Calculated properties

chromium tin nitride Cr3SnN (space group P-4m2, No. 115) / r2SCAN (remark: metallic, and in good metals electrons carry most of the heat) / bulk over shear modulus: 2.55 / longitudinal sound speed: 5.05 km/s / transverse sound speed: 2.56 km/s / mean sound speed: 2.87 km/s / Debye temperature: 356 K / minimum lattice thermal conductivity: 0.98 W/(m K)
C21H15NO8 (space group P1, No. 1) / r2SCAN+rVV10 / hole mass (along a): 0.89 m_e / hole mass (at 2° from the normal to the ac plane): 14 m_e
RhPt6Cu intermetallic (space group P4/mmm, No. 123) / r2SCAN / interband ε2 (3 eV): 12 / interband ε2 (5 eV): 4.7
Tb2Pd2Sn (space group P4/mbm) / r2SCAN / nearest neighbours (Pd–Pd): 2.76 Å / nearest neighbours (Tb–Pd): 2.84 Å / nearest neighbours (Pd–Sn): 3.02 Å
CClF3O3S (space group P21/c, No. 14) / r2SCAN+rVV10 / formation energy: -1.4 eV/atom
rubidium chromium fluoride Rb2CrF6 (space group Fm-3m, No. 225) / r2SCAN+U / nearest neighbours (Cr–F): 1.83 Å / nearest neighbours (Rb–F): 3.02 Å
Ni4O12Sb2Zn3 (space group C2/c, No. 15) / HSE06 / calculated least direct gap: 2.10 eV / calculated band gap with spin-orbit coupling: 2.10 eV
strontium cadmium bismuth fluoride SrCdBiF (space group P4/nmm, No. 129) / r2SCAN shifted to the HSE06 gap with spin–orbit coupling / refractive index at long wavelengths: 3.39 / electronic permittivity: 11.5 / refractive index at 589 nm: 3.94 / birefringence at long wavelengths: 0.429 / birefringence at 589 nm: 0.529 / onset of direct absorption at 1 per μm: 0.62 eV
C2Hf3In MAX phase / r2SCAN / formation energy: -0.9 eV/atom
CaSc2Cu9 intermetallic (space group R-3m, No. 166) / r2SCAN / unscreened plasma energy of free electrons: 4.39 eV / least unscreened plasma energy over polarisations: 4.28 eV / lowest plasmon: 9.64 eV / plasmonic quality −ε1/ε2 at 633 nm: 0.89 / sunlight absorbed by an opaque piece: 30 % / daylight through a 10 nm film: 36 %
AsGePt (space group Pbca, No. 61) / r2SCAN / formation energy: -0.5 eV/atom
K2O15Si6U (space group C2/c, No. 15) / r2SCAN+U / volume: 14 Å³/atom